- ordered HfSe₂Br₁.₅Cl₀.₅ (space group P1): rVV10 formation energy from the elements -1.24 eV/atom
- Ga₃PSb₂ (space group I-4m2), pressure: 1.5 GPa: HSE06 theoretical VBM–CBM gap 0.96 eV
- ordered Si₀.₅Ge₀.₅ (space group P4₃22), under uniaxial strain of +1.2% in the [001] direction: WC E(ε) − E(0) 1.058 meV per atom, longitudinal stress in uniaxial tension (+) or compression (−) 1.298 GPa
- SnSe (space group P3m1), at the lattice parameters of GeSe: r2SCAN+rVV10 theoretical VBM–CBM gap 0.00 eV [experiment: unstrained SnSe (orthorhombic distorted rock salt): band gap = 0.9 eV (300 K, indirect)]